crystal & space group & functional & calculated bandgap [eV] \\
\hline
trigonal Sc$_{2}$In$_{4}$O$_{9}$ & P$\bar{3}$c1 & HSE & 4.01 \\